First-principles data

CuRh₂Sm₂ [Immm] / r2SCAN+rVV10 / formation energy per atom -0.62 eV per atom
Al₃Zr₅ [I4/mcm], (112) slab / r2SCAN / γ_surf 1.87 J/m2
lanthanum antimonide [P4/mmm] / r2SCAN+rVV10 / magnetic moment per atom 0.00 μB/atom
NbRu2Zn [P4/mmm], (110) surface / RPBE / energy of hydrogen adsorption with the revised Perdew–Burke–Ernzerhof (RPBE) functional -0.73 eV
HfSr₃O₅ [I4/mcm] / r2SCANh / volume per atom 16.0 Å³ per atom
In₃Pd₂Gd₃ [P6̄2m] / r2SCAN / incompressibility 77 GPa
Er2RuZn3 [R-3m] / r2SCAN / formation energy per atom -0.46 eV per atom
Zn8MnAl15O32 [C2/m] / r2SCANh / volume per atom 9.4 Å³ per atom
cesium dithionate [P6₃mc] / r2SCAN / r2SCAN high-frequency relative permittivity 2.33
ZnCd₄Se₅ [R3m] / r2SCAN+rVV10 / incompressibility 56 GPa
Zn₄TeSe₂S [I4̄2m] / HSE06+D3 / formation energy per atom -0.77 eV per atom
Li5GaGe2O8 [P21], (101) surface / r2SCAN / γ_surf 0.94 J/m2
AuRb₄S [R3̄m] / r2SCAN+rVV10 / volume per atom 41.7 Å³ per atom
Al₂MgGeN₄ [I4̄2m] / HSE06 / theoretical direct band gap 4.70 eV / theoretical energy gap including spin-orbit interaction 4.69 eV
Cd₂Hg₂MgSe₅ [I4̄m2], O interstitial / the study of a defect (r2SCAN+rVV10, against HSE06's band edges) / mid-gap defect formation energy in the most favourable chemical-potential limit 2.29 eV / energy to form the interstitial from its elemental reservoir at a mid-gap Fermi level -0.88 eV
InAgLi₂ [F4̄3m] / r2SCAN / ρ 5.61 g/cm³ / energy relative to competing phases -5 meV/atom / energy of cohesion 2.42 eV per atom / Fermi-level density of states 0.31 per eV per atom
Rh₂Ca₂Sb [C2/c] / r2SCAN / ρ 6.18 g/cm³ / energy relative to competing phases 48 meV/atom / energy of cohesion 4.28 eV per atom / Fermi-level density of states 0.25 per eV per atom
keatite silica / r2SCAN / formation energy per atom -3.01 eV per atom; vs observed: SiO2 (amorphous, glass): formation enthalpy -903.49 kJ/mol
InAsTe₃ [P2₁/m] / r2SCANh / volume per atom 31.1 Å³ per atom
PbAuO2 [P-1] / G₀W₀@r2SCAN / theoretical G0W0 band gap 1.26 eV
face-centered cubic magnesium, nonmagnetic calculation / r2SCAN / formation energy per atom 0.02 eV per atom
Tm₅S₇ [C2/m] / r2SCAN / ρ 6.81 g/cm³ / energy relative to competing phases 7 meV/atom / Fermi-level density of states 0.11 per eV per atom
AlNi₁₄Mn [P4/mmm], (101) slab / r2SCAN / γ_surf 2.07 J/m2
Rb4IrO4 [C2/m] / r2SCAN / formation energy per atom -1.34 eV per atom
La4Au2O [Fd-3m] / r2SCAN / magnetic moment per atom 0.00 μB/atom
Y₄Ba₃O₉ [R32] / r2SCAN / elongation of the equilibrium crystal shape 1.052 / flatness of the equilibrium crystal habit 1 / Wulff area fraction of the main facet family 49 % / Wulff-averaged surface energy 0.95 J/m2 / formation energy of a 5 nm nanoparticle -3.326 eV per atom / Wulff shape sphericity Ψ 0.92
Ta11Pt4 [P42/mnm], (301) surface / r2SCAN / workfunction 4.08 eV
Al₃CuSc₂ [P6₃/mmc] / r2SCAN / surface energy γ of the lowest-energy face in its most stable termination 1.48 J/m2
In₃SbTe₃ [Cm], (511) slab / r2SCAN+rVV10 / γ_surf 0.47 J/m2
Al₃SiCN₃ [P3m1], (0001) slab / r2SCAN (remark: may be polar) / γ_surf 3.49 J/m2
Ga₃Ru₂Nd₃ [Cmcm] / r2SCAN / incompressibility 86 GPa
Ni₄Li₃Ge₂ [P3̄m1], compare: mixture / PBEsol against the same mixture relaxed again / formation energy with respect to competing phases (PBEsol) 12 meV/atom